Crystal & Symmetry & Functional & Remark & Mixing enthalpy with respect to Pm Mg3ZnSe3Te and Pm Mg3HgSe3Te [meV/atom] \\
\hline
ordered Mg0.75Zn0.125Hg0.125Se0.75Te0.25 & Cm, #8 & optB86b-vdW+U & doubtful: it includes the strain energy of another functional's geometry & 0.532 \\